orthorhombic Ca1 S2 Se1 Te1 Zn3 (Pmm2) by hybrid DFT (HSE06) => atomic volume 25.5 Å³/atom
Mg3Zn3S2Te2Se2 (Cm) by r²SCAN+D3(BJ)+SOC => atomic volume 24.9 Å³/atom
rhombohedral CdZnSeTe (R3m) by hybrid DFT (HSE06) => atomic volume 29.0 Å³/atom
tetragonal ordered Sn$_{0.5}$Ge$_{0.5}$S$_{2}$ (I$\bar{4}$), +1.5% biaxial strain in the (100) plane by hybrid DFT (HSE06) => atomic volume 27.8 Å³/atom